First-principles data

C (carbon), ultrathin sheet / hybrid DFT (HSE06) / calculated E$_{gap}$ 0.0 eV
O$_{4}$SiSn in Pmn2$_{1}$ / HSE06@PBE / calculated E$_{gap}$ 3.9 eV
Mo4S3Se4Te in P3m1 / PBE+D3(BJ) / calculated E$_{gap}$ 0.0 eV
anatase-type zirconium(IV) oxide / DFT (r2SCAN) / calculated E$_{gap}$ 4.5 eV [measured: ZrO2 (phase not stated): band gap 5.8 eV]
NaCl (common salt) / GW (G0W0 from PBE) / calculated E$_{gap}$ 8.1 eV [measured: band gap 8.5 eV (NaCl structure, approximate value)]
BaO$_{6}$SnSrTi in P4mm, (1+1) SL / hybrid DFT (HSE06) / calculated E$_{gap}$ 3.4 eV
ScCdInC2 in P-4m2 / hybrid DFT (HSE06) / calculated E$_{gap}$ 1.0 eV
H$_{7}$OZr$_{4}$ in P$\bar{4}$3m / AM05 / calculated E$_{gap}$ 0.0 eV
SSeSn, ultrathin sheet, parallel-stacked bilayer, S on top of Se / optB86b-vdW / calculated E$_{gap}$ 0.6 eV
Mg$_{3}$S$_{4}$Se$_{2}$Zn$_{3}$ in R3, (2+2) SL / DFT (PBE) / calculated E$_{gap}$ 2.1 eV
Fe4Co in I4/m / revTPSS / calculated E$_{gap}$ 0.0 eV
WS$_{2}$ (tungsten(IV) sulfide), ultrathin sheet, parallel-stacked bilayer, S on top of W / PBEsol0 / calculated E$_{gap}$ 2.6 eV
As$_{2}$MoNb in P2$_{1}$/m / DFT (PBE) / calculated E$_{gap}$ 0.0 eV
NbO$_{8}$TaY$_{2}$ in P$\bar{4}$m2, (1+1) SL / DFT (PBE) / calculated E$_{gap}$ 1.9 eV
MoTaW$_{6}$ in R$\bar{3}$m, (2+2) SL / DFT (PBE) / calculated E$_{gap}$ 0.0 eV
MoS$_{2}$Te$_{2}$W in P3m1 / hybrid DFT (HSE06) / calculated E$_{gap}$ 0.7 eV
rock-salt scandium(III) nitride / DFT (PBE) / calculated E$_{gap}$ 0.0 eV [measured: band gap 0.9 eV]
SSnTe, ultrathin sheet / rev-vdW-DF2 / calculated E$_{gap}$ 0.0 eV
ScSbSe2Te, sheet / DFT-LDA / calculated E$_{gap}$ 0.6 eV
GeSiTaY in Pc, (2+2) SL / r²SCAN+rVV10 / calculated E$_{gap}$ 0.0 eV
Al$_{2}$NP in P3m1 / r²SCAN+D3(BJ) / calculated E$_{gap}$ 0.0 eV
Sb2SeTe2, sheet / HSE06@PBE / calculated E$_{gap}$ 1.2 eV
AlGaN$_{6}$Sc$_{4}$ in Pmmn, (2+2) SL / DFT (PBEsol) / calculated E$_{gap}$ 0.6 eV
Bi$_{2}$SeTe$_{2}$, ultrathin sheet / revPBE+D3(BJ) / calculated E$_{gap}$ 1.2 eV